First-principles data

Task: estimate the GFN1-xTB (tight binding) result for 3R-WS2 (space group R3m) (remark: doubtful: it relaxed to a cell whose proportions differ from the given one's by over 8%).
Answer: C44 14.48 GPa and polycrystalline Poisson's ratio ν (Hill average) 0.243

Task: estimate the r²SCAN result for the (110) surface of Ge3C2 (space group Imm2) (11.4 Å film).
Answer: E_vac − E_CBM 4.49 eV

Task: estimate the PBEsol result for a neutral Pd monovacancy (site 2 of 5) in Mg1 Pd12 Sc3 (space group P4/mmm) (supercell of 32 atoms).
Answer: DOS near E_F (about ±0.4 eV) 0.737 states/eV per atom

Q: What does BEEF-vdW give for the (11-20) surface of Ba1 F6 Mo1 (space group R-3m) (3.7 Å slab)?
A: The maximum site-projected spin moment is 1.702 μB.